First-principles data

Within DFT (PBE), ordered TiSi₀.₅Ge₀.₅ (Pmmm) (5 GPa) is found to have a mean atomic volume of 14.8 Å³/atom.

Within DFT (PBEsol), AlB₂ (P6/mmm) ((101̄0)-plane biaxial strain: +1.5%) is found to have a mean atomic volume of 8.7 Å³/atom.

SnGe8Si (Cm) was studied in DFT (r2SCAN), where its mean atomic volume equals 23.6 Å³/atom.

Si2CGe (P3m1) (+2% biaxial strain in the (10-10) plane) was studied in GFN1-xTB (tight binding), where its mean atomic volume equals 17.1 Å³/atom.